[r²SCAN] Hf3Ni4Zr [Pmm2]: formation energy = -0.49 eV/atom
[r2SCAN+rVV10] CsGe2Ni3Si2 [R-3m], non-spin-polarized: formation energy = -0.28 eV/atom
[r²SCAN] Y17Ga6CmO36 [Cm]: shear modulus = 67 GPa, Young's modulus = 174 GPa
[r²SCAN] Fe13Pt3 [Amm2], (211) surface: surface energy = 2.31 J/m2